Compound, Case, Theory, Remark, Result
amorphous gallium-zinc oxide (1:5 Ga:Zn), "O atom (bonded to 4 Zn; 3.26 Å from the defect) at interstitial H (charge -1; as a hydroxyl; nearest metals Zn at 2.5 Å, Zn at 2.5 Å, Zn at 2.8 Å, Zn at 2.9 Å and Ga at 3.0 Å)", HSE06 on r2SCAN geometries, "such values missed their lab check; a learned potential made the glass; metals trap two of the electrons, and in HSE06 such forms are almost never as stable as charge +1; includes a lasting rearrangement of the glass", electric quadrupole coupling constant C_Q of the O-17 nucleus 2.39 MHz
amorphous indium-gallium oxide (2:1 In:Ga), "O atom (bonded to 3 In and 1 Ga; 3.54 Å from the defect) at interstitial H (charge -1; as a hydroxyl; nearest metals Ga at 2.4 Å, In at 2.5 Å, In at 2.6 Å, In at 2.6 Å and In at 2.9 Å)", LAK on r2SCAN geometries, "such values missed their lab check; a learned potential made the glass; it may ionize in a larger cell; metals trap two of the electrons, and in HSE06 such forms are almost never as stable as charge +1", electric quadrupole coupling constant C_Q of the O-17 nucleus 2.93 MHz
"In-Ga-Zn oxide (amorphous, 2:1:3 metal atomic ratio)", "O atom (bonded to 1 In, 1 Ga and 1 Zn; 3.98 Å from the defect) at interstitial H (charge +1; as a hydroxyl; nearest metals Zn at 2.4 Å, In at 2.7 Å, In at 2.7 Å, Zn at 2.9 Å and Zn at 3.0 Å)", DFT (r2SCAN), such values missed their lab check; a learned potential made the glass, electric quadrupole coupling constant C_Q of the O-17 nucleus 4.66 MHz; quadrupolar asymmetry parameter η_Q 0.40
amorphous indium-zinc oxide (2:1 In:Zn), "O atom (bonded to 3 In and 1 Zn at 2.11 to 2.47 Å), defect-free, quenched sample 8", HSE06 on r2SCAN geometries, such values missed their lab check; a learned potential made the glass, electric quadrupole coupling constant C_Q of the O-17 nucleus 2.69 MHz
amorphous indium-gallium oxide (1:2 In:Ga), "O atom (bonded to 2 In and 1 Ga; 3.95 Å from the defect) at interstitial H (charge +1; as a hydroxyl; nearest metals Ga at 2.5 Å, Ga at 2.7 Å, Ga at 2.7 Å, In at 2.7 Å and Ga at 3.3 Å)", DFT (r2SCAN), such values missed their lab check; a learned potential made the glass, electric quadrupole coupling constant C_Q of the O-17 nucleus 5.50 MHz; quadrupolar asymmetry parameter η_Q 0.30
"In-Ga-Zn oxide (amorphous, 1:4:1 metal atomic ratio)", "O atom (bonded to 3 Ga at 1.89 to 1.90 Å), defect-free, quenched sample 5", HSE06 on r2SCAN geometries, such values missed their lab check; a learned potential made the glass, electric quadrupole coupling constant C_Q of the O-17 nucleus 6.21 MHz
amorphous gallium-zinc oxide (5:1 Ga:Zn), "O atom (bonded to 2 Ga and 1 Zn; 2.94 Å from the defect) at an O vacancy holding two H (charge +2; as one H on metal and a hydroxyl; the missing O was bonded to 3 Ga; nearest metals Ga at 1.9 Å, Ga at 2.0 Å, Ga at 2.1 Å, Zn at 3.0 Å and Ga at 3.1 Å)", DFT (r2SCAN), such values missed their lab check; a learned potential made the glass, electric quadrupole coupling constant C_Q of the O-17 nucleus 5.89 MHz; quadrupolar asymmetry parameter η_Q 0.42
"In-Ga-Zn oxide (amorphous, 3:1:2 metal atomic ratio)", "O atom (bonded to 3 In and 1 Zn; 2.56 Å from the defect) at interstitial H (charge +1; as a hydroxyl; nearest metals Zn at 2.4 Å, In at 2.5 Å, Zn at 2.7 Å, In at 2.8 Å and Ga at 2.8 Å)", HSE06 on r2SCAN geometries, such values missed their lab check; a learned potential made the glass, electric quadrupole coupling constant C_Q of the O-17 nucleus -2.13 MHz
amorphous In-Ga-Zn oxide (In:Ga:Zn = 1:3:6), "O atom (bonded to 1 Ga and 3 Zn; 2.76 Å from the defect) at an O vacancy (charge 0; the missing O was bonded to 2 Ga and 1 Zn; nearest metals Ga at 1.0 Å, Ga at 2.0 Å, Zn at 2.4 Å, Zn at 3.1 Å and Zn at 3.6 Å)", HSE06 on r2SCAN geometries, "such values missed their lab check; a learned potential made the glass; the sign means little, as η is near 1", electric quadrupole coupling constant C_Q of the O-17 nucleus -1.36 MHz
amorphous In-Ga-Zn oxide (In:Ga:Zn = 3:1:1), "O atom (neighbours Ga at 2.04 Å (which has 5 O), In at 2.14 Å (5 O), Zn at 2.18 Å (4 O), In at 2.29 Å (6 O); 2.96 Å from the defect) at an O vacancy (charge +2; the missing O was bonded to 4 In; nearest metals In at 2.2 Å, In at 2.6 Å, In at 2.7 Å, In at 3.1 Å and In at 3.6 Å)", LAK on r2SCAN geometries, such values missed their lab check; a learned potential made the glass, electric quadrupole coupling constant C_Q of the O-17 nucleus -2.68 MHz; quadrupolar asymmetry parameter η_Q 0.73
"In-Ga-Zn oxide (amorphous, 1:1:2 metal atomic ratio)", "O atom (bonded to 1 In, 1 Ga and 2 Zn; 2.65 Å from the defect) at an O vacancy with one H 3.1 Å away (charge -1; as H on metal; the missing O was bonded to 1 In, 1 Ga and 2 Zn; the metals nearest to the vacant site are In at 1.7 Å, In at 2.1 Å, Zn at 2.2 Å, Ga at 2.7 Å and Zn at 3.2 Å)", LAK on r2SCAN geometries, "such values missed their lab check; a learned potential made the glass; metals trap two of the electrons, and in HSE06 such forms are almost never as stable as charge +1; includes a lasting rearrangement of the glass", electric quadrupole coupling constant C_Q of the O-17 nucleus 3.04 MHz
amorphous gallium-zinc oxide (2:1 Ga:Zn), "O atom (bonded to 2 Ga and 1 Zn; 2.72 Å from the defect) at interstitial H (charge +1; as a hydroxyl; nearest metals Ga at 2.4 Å, Zn at 2.4 Å, Ga at 2.6 Å, Ga at 3.1 Å and Ga at 3.3 Å)", LAK on r2SCAN geometries, such values missed their lab check; a learned potential made the glass, electric quadrupole coupling constant C_Q of the O-17 nucleus 5.02 MHz
"In-Ga-Zn oxide (amorphous, 2:3:1 metal atomic ratio)", "O atom (bonded to 1 In, 2 Ga and 1 Zn; 3.36 Å from the defect) at an O vacancy holding one H (charge -1; as H on metal; the missing O was bonded to 1 In, 1 Ga and 1 Zn; nearest metals In at 1.8 Å, Zn at 2.1 Å, Ga at 2.3 Å, In at 3.2 Å and In at 3.3 Å)", LAK on r2SCAN geometries, "such values missed their lab check; a learned potential made the glass; it may ionize in a larger cell; metals trap two of the electrons, and in HSE06 such forms are almost never as stable as charge +1; includes a lasting rearrangement of the glass; the sign means little, as η is near 1", electric quadrupole coupling constant C_Q of the O-17 nucleus 2.92 MHz
amorphous indium-zinc oxide (5:1 In:Zn), "O atom (bonded to 3 In and 1 Zn; 3.11 Å from the defect) at an O vacancy (charge 0; the missing O was bonded to 3 In; nearest metals In at 1.6 Å, In at 1.9 Å, In at 2.1 Å, In at 3.6 Å and In at 3.6 Å)", HSE06 on r2SCAN geometries, "such values missed their lab check; a learned potential made the glass; the sign means little, as η is near 1", electric quadrupole coupling constant C_Q of the O-17 nucleus 2.74 MHz
amorphous indium-zinc oxide (1:5 In:Zn), "O atom (bonded to 4 Zn; 3.41 Å from the defect) (the lower in coupling of 2 such) at interstitial H (charge +1; as a hydroxyl; nearest metals Zn at 2.2 Å, Zn at 2.4 Å, Zn at 2.6 Å, Zn at 2.7 Å and In at 2.8 Å)", LAK on r2SCAN geometries, such values missed their lab check; a learned potential made the glass, electric quadrupole coupling constant C_Q of the O-17 nucleus -0.97 MHz
amorphous gallium-zinc oxide (1:1 Ga:Zn), "O atom (bonded to 1 Ga and 2 Zn; 2.98 Å from the defect) at an O vacancy with one H 2.2 Å away (charge -1; as H on metal; the missing O was bonded to 1 Ga and 3 Zn; the metals nearest to the vacant site are Zn at 1.5 Å, Zn at 1.9 Å, Zn at 2.1 Å, Ga at 2.3 Å and Ga at 3.4 Å)", DFT (r2SCAN), such values missed their lab check; a learned potential made the glass; the structure isn't a minimum in HSE06; metals trap two of the electrons, electric quadrupole coupling constant C_Q of the O-17 nucleus 4.63 MHz; quadrupolar asymmetry parameter η_Q 0.54
amorphous In-Zn oxide (In:Zn = 1:3), "O atom (bonded to 1 In and 3 Zn; 2.56 Å from the defect) at an O vacancy holding one H (charge -1; as H on metal; the missing O was bonded to 1 In and 3 Zn; nearest metals Zn at 1.5 Å, Zn at 1.9 Å, In at 2.2 Å, Zn at 2.7 Å and Zn at 2.9 Å)", HSE06 on r2SCAN geometries, "such values missed their lab check; a learned potential made the glass; it may ionize in a larger cell; metals trap two of the electrons, and in HSE06 such forms are almost never as stable as charge +1", electric quadrupole coupling constant C_Q of the O-17 nucleus 2.11 MHz
a-InGaZnO4 (cooling rate 3 K/ps), "O atom (neighbours Zn at 1.92 Å (which has 4 O), In at 2.07 Å (4 O), In at 2.12 Å (6 O), Zn at 2.16 Å (3 O); 2.67 Å from the defect) at an O vacancy with one H 2.2 Å away (charge -1; as H on metal; the missing O was bonded to 1 In, 1 Ga and 2 Zn; the metals nearest to the vacant site are Ga at 1.7 Å, Zn at 1.8 Å, Zn at 2.3 Å, In at 2.4 Å and Zn at 2.9 Å)", LAK on r2SCAN geometries, "such values missed their lab check; a learned potential made the glass; metals trap two of the electrons, and in HSE06 such forms are almost never as stable as charge +1", electric quadrupole coupling constant C_Q of the O-17 nucleus -2.60 MHz; quadrupolar asymmetry parameter η_Q 0.62
a-Ga2O3, "O atom (bonded to 3 Ga at 1.87 to 1.92 Å), defect-free, quenched sample 7", HSE06 on r2SCAN geometries, such values missed their lab check; a learned potential made the glass, electric quadrupole coupling constant C_Q of the O-17 nucleus 5.87 MHz
"In-Ga-Zn oxide (amorphous, 4:1:1 metal atomic ratio)", "O atom (bonded to 1 In and 3 Zn at 1.94 to 2.16 Å), defect-free, quenched sample 6", HSE06 on r2SCAN geometries, such values missed their lab check; a learned potential made the glass, electric quadrupole coupling constant C_Q of the O-17 nucleus 2.62 MHz
"In-Ga-Zn oxide (amorphous, 1:2:1 metal atomic ratio)", "O atom (bonded to 1 In, 1 Ga and 2 Zn; 2.84 Å from the defect) at interstitial H (charge -1; as H on metal; nearest metals Zn at 1.7 Å, Ga at 1.9 Å, Zn at 2.4 Å, Ga at 2.5 Å and In at 3.4 Å)", HSE06 on r2SCAN geometries, such values missed their lab check; a learned potential made the glass; usually not the lowest form at this charge, electric quadrupole coupling constant C_Q of the O-17 nucleus 3.73 MHz
amorphous In-Ga-Zn oxide (In:Ga:Zn = 3:2:1), "O atom (bonded to 4 In; to 3 In without the defect; 3.97 Å from the defect) at interstitial H (charge -1; as H on metal; nearest metals Ga at 1.5 Å, In at 2.3 Å, Ga at 3.4 Å, Ga at 3.7 Å and Zn at 3.8 Å)", HSE06 on r2SCAN geometries, "such values missed their lab check; a learned potential made the glass; usually not the lowest form at this charge; includes a lasting rearrangement of the glass; the sign means little, as η is near 1", electric quadrupole coupling constant C_Q of the O-17 nucleus -2.58 MHz
amorphous In-Ga oxide (In:Ga = 3:1), "O atom (bonded to 1 In and 2 Ga; 3.04 Å from the defect) at interstitial H (charge +1; as a hydroxyl; nearest metals Ga at 2.4 Å, In at 2.6 Å, In at 2.7 Å, In at 3.4 Å and In at 3.6 Å)", HSE06 on r2SCAN geometries, such values missed their lab check; a learned potential made the glass, electric quadrupole coupling constant C_Q of the O-17 nucleus 4.89 MHz
"In-Ga-Zn oxide (amorphous, 2:1:2 metal atomic ratio)", "O atom (bonded to 3 In and 1 Ga; 2.98 Å from the defect) at interstitial H (charge -1; as H on metal; nearest metals Zn at 1.6 Å, Ga at 1.8 Å, In at 2.8 Å, In at 3.1 Å and In at 3.3 Å)", HSE06 on r2SCAN geometries, such values missed their lab check; a learned potential made the glass; usually not the lowest form at this charge, electric quadrupole coupling constant C_Q of the O-17 nucleus 4.50 MHz
amorphous gallium-zinc oxide (1:2 Ga:Zn), "O atom (bonded to 1 Ga and 3 Zn; 3.43 Å from the defect) at an O vacancy holding one H (charge +1; as H on metal; the missing O was bonded to 1 Ga and 2 Zn; nearest metals Ga at 1.7 Å, Zn at 1.9 Å, Zn at 3.3 Å, Zn at 3.3 Å and Ga at 3.3 Å)", DFT (r2SCAN), such values missed their lab check; a learned potential made the glass, electric quadrupole coupling constant C_Q of the O-17 nucleus -2.14 MHz; quadrupolar asymmetry parameter η_Q 0.15
"In-Ga-Zn oxide (amorphous, 5:1:6 metal atomic ratio)", "O atom (bonded to 2 In and 2 Zn; 3.85 Å from the defect) at interstitial H (charge -1; as H on metal; nearest metals Zn at 1.6 Å, In at 2.0 Å, In at 3.3 Å, In at 3.3 Å and Zn at 3.4 Å)", DFT (r2SCAN), such values missed their lab check; a learned potential made the glass; usually not the lowest form at this charge, electric quadrupole coupling constant C_Q of the O-17 nucleus -2.47 MHz; quadrupolar asymmetry parameter η_Q 0.45
a-In2O3, "O atom (bonded to 3 In; 3.00 Å from the defect) at interstitial H (charge +1; as a hydroxyl; nearest metals In at 2.4 Å, In at 2.4 Å, In at 2.5 Å, In at 2.7 Å and In at 3.5 Å)", DFT (r2SCAN), such values missed their lab check; a learned potential made the glass; the structure isn't a minimum in HSE06, electric quadrupole coupling constant C_Q of the O-17 nucleus 3.97 MHz; quadrupolar asymmetry parameter η_Q 0.21